With HSEsol, we obtain for MoW2Si6 (C222) a calculated Eg of 0.3 eV.
Calculations on the (110) surface of chalcopyrite CuGaS2 (I-42d) (7.6 Å film) with DFT (PBE) yield a valence band maximum below the vacuum level of 5.4 eV.